Computed values

With DFT-r2SCAN, we obtain for TaMnIr2 in P4/mmm a normalized volume derivative of the magnetic moment, (V/M)(dM/dV) of 1.34 and an inverse volume compressibility of 236 GPa.
Calculations on U$_3$AgK$_4$S$_8$ in R-3m with r2SCAN+rVV10 yield a U atomic magnetic moment μ(U) of 2.15 μB.
Calculations on ErCe$_2$K$_3$S$_6$ in C2/m with r2SCAN+rVV10 yield a net magnetic moment excluding Er 4f moments of 2 μB per formula unit and a μ$_{0M}$ excluding Er 4f moments of 0.072 T.
With DFT-r2SCAN, we obtain for Ag$_3$BrF$_5$ in C2/m an avg. Bader vol. (Ag) of 16.1 Å^3, an avg. Bader vol. (Br) of 28.3 Å^3 and an avg. Bader vol. (F) of 14.4 Å^3.
With DFT-r2SCAN, we obtain for Pd4Sb in I4/m a L* (CIELAB colour) of 80, an a* value of -1, a b* value of 8 and a C* (CIELAB color) of 8.
With DFT-r2SCAN, we obtain for Rh$_3$La$_2$ in Cmce a formation enthalpy of -0.68 eV atom⁻¹.
Calculations on NpBe$_2$KBr$_8$ in R-3 with r2SCAN+rVV10 yield a Np atomic magnetic moment μ(Np) of 3.77 μB.
With r2SCAN+U, we obtain for MnSrAsO$_6$ in P312 a Mn atomic magnetic moment μ(Mn) of 2.42 μB and an O atomic magnetic moment μ(O) of -0.12 μB.